Calculated properties

Ni3Fe7 (space group C2/m, #12), (11-2) face | r²SCAN | WF: 4.78 eV
TiV2N (space group P4/nmm), (001) surface | r²SCAN | WF: 3.14 eV
Zn5Y2Si (space group Cmcm, #63), (130) face | r²SCAN+rVV10 | WF: 3.78 eV
La6Ir2Cu (space group P-31m), (0001) surface | GGA-PBEsol | WF: 3.15 eV
B2 PdZr (space group Pm-3m, #221), (211) face | r²SCAN | WF: 3.53 eV
ZnRu4Nb3 (space group P4/mmm, #123), (201) face | r²SCAN | WF: 3.88 eV
Heusler InNi2Mg (space group Fm-3m, #225), (110) face, NSP calculation | r²SCAN | WF: 4.31 eV
Ni2Sc3 (space group R-3, #148), (21-31) face, NSP calculation | r²SCAN | WF: 3.59 eV
Pd6B (space group C2/c, #15), (110) face | GGA-PBEsol | WF: 4.68 eV
NaAu4In2 (space group I4/mmm), (103) surface | r²SCAN | WF: 4.08 eV
HfTe (space group R-3m, #166), (01-15) face | r²SCAN+rVV10 | WF: 4.26 eV
Th3Si2 (space group P4/mbm, #127), (211) face | r²SCAN | WF: 3.16 eV
ZrN (space group P63/mmc, #194), (10-12) face | GGA-PBEsol | WF: 3.67 eV; vs experimental value: ZrN (Fm-3m): work function 3.9 eV
Ti2Co7 (space group Fmmm), (110) surface | r²SCAN | WF: 4.40 eV
L21 Zn2AuCu, (111) face | GGA-PBEsol | WF: 4.49 eV
Dy3Sb2Se (space group Immm, #71), (103) face | r²SCAN+rVV10 | WF: 3.37 eV
Ni5SiS2 (space group I4/mmm, #139), (001) face | r²SCAN | WF: 5.30 eV
Nb5Mo (space group C2/m), (40-1) surface | r²SCAN | WF: 4.28 eV
TmWC2 (space group Pnma), (001) surface | r²SCAN | WF: 4.63 eV
NbSeS (space group P-3m1), (0001) surface | r²SCAN+rVV10 | WF: 5.68 eV
Ti3Ge2 (space group P4/mbm), (211) surface | r²SCAN | WF: 4.11 eV
Pd2YSi (space group Pnma, #62), (211) face | r²SCAN | WF: 3.97 eV
RhRuSc2 (space group Fm-3m, #225), (311) face | r²SCAN | WF: 3.48 eV
RhOsSc2 (space group Fm-3m, #225), (311) face | GGA-PBEsol | WF: 3.62 eV